DFT results

PdAu9Ag2 (P4/mmm), neutral Ag-site vacancy, 24 atoms/cell | r2SCAN | electronic density of states near the Fermi level (within about 0.4 eV) 0.297 states/eV per atom
YCo4Ga8 (I4/mmm) | LDA | electronic density of states near the Fermi level (within about 0.4 eV) 0.732 states/eV per atom